Computed values

With HSE06 on r2SCAN geometries, we obtain for a Ga atom (bonded to 4 O; 2.60 Å from the defect) at interstitial H (charge +1; as a hydroxyl; nearest metals Ga at 2.5 Å, Ga at 2.6 Å, In at 2.8 Å, Ga at 2.8 Å and In at 2.9 Å) in amorphous indium gallium oxide with an atomic In:Ga ratio of 1:5 (remark: such values missed their lab check; a learned potential made the glass) a ⁷¹Ga quadrupole coupling C_Q (eQV_zz/h) of -29.6 MHz.

Calculations on a Ga atom (bonded to 4 O at 1.83 to 1.87 Å) in amorphous gallium zinc oxide with an atomic Ga:Zn ratio of 2:1 (no defects, quench #7) with r2SCAN with semicore states (remark: such values missed their lab check; a learned potential made the glass) yield a ⁷¹Ga quadrupole coupling C_Q (eQV_zz/h) of -14.0 MHz.

Calculations on a Ga atom (bonded to 4 O; 3.53 Å from the defect) at an O vacancy (charge 0; the missing O was bonded to 1 Ga and 3 Zn; nearest metals Ga at 1.6 Å, Zn at 1.6 Å, Zn at 2.1 Å, Zn at 2.4 Å and Ga at 3.4 Å) in amorphous oxide with a metal composition of In:Ga:Zn = 1:3:6 with LAK on r2SCAN geometries (remark: such values missed their lab check; a learned potential made the glass) yield a ⁷¹Ga quadrupole coupling C_Q (eQV_zz/h) of 15.5 MHz.

With LAK on r2SCAN geometries, we obtain for a Ga atom (bonded to 4 O at 1.87 to 1.92 Å) in amorphous oxide with a metal composition of In:Ga:Zn = 1:3:2 (no defects, quench #8) (remark: such values missed their lab check; a learned potential made the glass) a ⁷¹Ga quadrupole coupling C_Q (eQV_zz/h) of 40.4 MHz.

Calculations on a Ga atom (with a share of the trapped electrons; neighbours O at 1.88 and 1.92 Å; H at 1.65 Å; nearest metal Ga at 2.52 Å; 1.15 Å from the defect) at an O vacancy holding one H (charge -1; as H on metal; the missing O was bonded to 2 Ga and 1 Zn; nearest metals Ga at 1.2 Å, Ga at 1.7 Å, Zn at 2.7 Å, Ga at 3.5 Å and Zn at 3.6 Å) in amorphous Ga-Zn oxide (Ga:Zn = 1:1) with LAK on r2SCAN geometries (remark: such values missed their lab check; a learned potential made the glass; metals trap two of the electrons) yield a ⁷¹Ga quadrupole coupling C_Q (eQV_zz/h) of -22.4 MHz and an asymmetry parameter η of the electric field gradient tensor of 0.52.

With DFT (r2SCAN), we obtain for a Ga atom (bonded to 4 O; 3.06 Å from the defect) at an O vacancy (charge +2; the missing O was bonded to 3 Ga; nearest metals Ga at 1.8 Å, Ga at 2.5 Å, Ga at 2.5 Å, Ga at 2.5 Å and Ga at 3.1 Å) in amorphous Ga₂O₃ (remark: such values missed their lab check; a learned potential made the glass; includes a lasting rearrangement of the glass) a ⁷¹Ga quadrupole coupling C_Q (eQV_zz/h) of 24.6 MHz and an asymmetry parameter η of the electric field gradient tensor of 0.42.

With LAK on r2SCAN geometries, we obtain for a Ga atom (bonded to 5 O at 1.84 to 2.07 Å) in amorphous In-Ga oxide (In:Ga = 1:2) (defect-free, quenched sample 5) (remark: such values missed their lab check; a learned potential made the glass; the sign means little, as η is near 1) a ⁷¹Ga quadrupole coupling C_Q (eQV_zz/h) of -15.5 MHz.

Calculations on a Ga atom (bonded to 4 O; 3.45 Å from the defect) at interstitial H (charge -1; as a hydroxyl; nearest metals Ga at 2.3 Å, Ga at 2.6 Å, In at 2.6 Å, In at 2.9 Å and Ga at 3.1 Å) in amorphous indium gallium oxide with an atomic In:Ga ratio of 1:1 with LAK on r2SCAN geometries (remark: such values missed their lab check; a learned potential made the glass; metals trap two of the electrons, and in HSE06 such forms are almost never as stable as charge +1; includes a lasting rearrangement of the glass) yield a ⁷¹Ga quadrupole coupling C_Q (eQV_zz/h) of -11.0 MHz.

With LAK on r2SCAN geometries, we obtain for a Ga atom (bonded to 5 O at 1.88 to 2.00 Å) in amorphous oxide with a metal composition of In:Ga:Zn = 1:4:1 (no defects, quench #8) (remark: such values missed their lab check; a learned potential made the glass) a ⁷¹Ga quadrupole coupling C_Q (eQV_zz/h) of 9.9 MHz.

With HSE06 on r2SCAN geometries, we obtain for a Ga atom (bonded to 5 O; to 6 O without the defect; 2.20 Å from the defect) at an O vacancy (charge 0; the missing O was bonded to 2 In and 2 Ga; nearest metals Ga at 1.6 Å, In at 2.0 Å, In at 2.2 Å, Ga at 2.2 Å and Zn at 3.5 Å) in amorphous oxide with a metal composition of In:Ga:Zn = 2:3:1 (remark: such values missed their lab check; a learned potential made the glass) a ⁷¹Ga quadrupole coupling C_Q (eQV_zz/h) of 18.3 MHz.

With DFT (r2SCAN), we obtain for a Ga atom (bonded to 4 O; 3.79 Å from the defect) at an O vacancy with one H 4.0 Å away (charge -1; as H on metal; the missing O was bonded to 4 In; the metals nearest to the vacant site are In at 1.7 Å, In at 1.9 Å, In at 2.0 Å, Zn at 3.7 Å and Ga at 3.8 Å) in amorphous oxide with a metal composition of In:Ga:Zn = 4:1:1 (remark: such values missed their lab check; a learned potential made the glass; metals trap two of the electrons, and in HSE06 such forms are almost never as stable as charge +1) a ⁷¹Ga quadrupole coupling C_Q (eQV_zz/h) of 11.2 MHz and an asymmetry parameter η of the electric field gradient tensor of 0.40.

Calculations on a Ga atom (bonded to 4 O at 1.83 to 1.90 Å) (the higher in coupling of 2 such) in amorphous Ga-Zn oxide (Ga:Zn = 5:1) (defect-free, quenched sample 3) with LAK on r2SCAN geometries (remark: such values missed their lab check; a learned potential made the glass) yield a ⁷¹Ga quadrupole coupling C_Q (eQV_zz/h) of 19.2 MHz.

With HSE06 on r2SCAN geometries, we obtain for a Ga atom (with a share of the trapped electrons; neighbours O at 1.90, 1.97 and 1.97 Å; nearest metal In at 3.06 Å; 1.5 Å from the defect) at an O vacancy (charge 0; the missing O was bonded to 2 In and 1 Ga; nearest metals Ga at 1.5 Å, In at 1.9 Å, In at 2.4 Å, In at 3.2 Å and Ga at 3.3 Å) in amorphous indium gallium oxide with an atomic In:Ga ratio of 2:1 (remark: such values missed their lab check; a learned potential made the glass) a ⁷¹Ga quadrupole coupling C_Q (eQV_zz/h) of 27.7 MHz and an asymmetry parameter η of the electric field gradient tensor of 0.08.

With LAK on r2SCAN geometries, we obtain for a Ga atom (bonded to 4 O; 3.05 Å from the defect) at interstitial H (charge -1; as H on metal; nearest metals In at 1.8 Å, Ga at 2.0 Å, Zn at 2.0 Å, Ga at 2.8 Å and Ga at 3.1 Å) in amorphous In-Ga-Zn oxide (In:Ga:Zn = 3:2:1) (remark: such values missed their lab check; a learned potential made the glass; usually not the lowest form at this charge; the sign means little, as η is near 1) a ⁷¹Ga quadrupole coupling C_Q (eQV_zz/h) of -19.7 MHz.

With DFT (r2SCAN), we obtain for a Ga atom (neighbours O at 1.86, 1.87, 1.97 and 2.01 Å; H at 1.69 Å; nearest metal In at 3.19 Å; 1.69 Å from the defect) at an O vacancy holding one H (charge +1; as H on metal; the missing O was bonded to 3 In and 1 Ga; nearest metals Ga at 1.8 Å, In at 2.2 Å, In at 2.3 Å, In at 2.8 Å and Ga at 3.4 Å) in amorphous indium gallium oxide with an atomic In:Ga ratio of 3:1 (remark: such values missed their lab check; a learned potential made the glass) a ⁷¹Ga quadrupole coupling C_Q (eQV_zz/h) of -17.9 MHz and an asymmetry parameter η of the electric field gradient tensor of 0.88.

With HSE06 on r2SCAN geometries, we obtain for a Ga atom (bonded to 5 O; to 4 O without the defect; 3.65 Å from the defect) at interstitial H (charge -1; as H on metal; nearest metals Zn at 1.6 Å, Zn at 1.7 Å, Ga at 2.5 Å, Zn at 2.5 Å and Ga at 3.0 Å) in amorphous oxide with a metal composition of In:Ga:Zn = 2:1:3 (remark: such values missed their lab check; a learned potential made the glass; usually not the lowest form at this charge) a ⁷¹Ga quadrupole coupling C_Q (eQV_zz/h) of 8.2 MHz.

Calculations on a Ga atom (bonded to 4 O; 3.47 Å from the defect) at an O vacancy (charge 0; the missing O was bonded to 2 In and 1 Ga; nearest metals Ga at 1.5 Å, In at 1.7 Å, In at 2.2 Å, Ga at 3.3 Å and Ga at 3.5 Å) in amorphous oxide with a metal composition of In:Ga:Zn = 1:1:2 with LAK on r2SCAN geometries (remark: such values missed their lab check; a learned potential made the glass) yield a ⁷¹Ga quadrupole coupling C_Q (eQV_zz/h) of -10.1 MHz.

Calculations on a Ga atom (with a share of the trapped electrons; neighbours O at 1.84, 1.91 and 1.91 Å; nearest metal In at 2.64 Å; 1.71 Å from the defect) at an O vacancy with one H 2.2 Å away (charge -1; as H on metal; the missing O was bonded to 1 In, 1 Ga and 1 Zn; the metals nearest to the vacant site are In at 1.6 Å, Ga at 1.7 Å, Zn at 2.5 Å, Zn at 2.7 Å and Ga at 3.7 Å) in amorphous InGaZnO₄ with LAK on r2SCAN geometries (remark: such values missed their lab check; a learned potential made the glass; metals trap two of the electrons, and in HSE06 such forms are almost never as stable as charge +1) yield a ⁷¹Ga quadrupole coupling C_Q (eQV_zz/h) of -14.2 MHz and an asymmetry parameter η of the electric field gradient tensor of 0.62.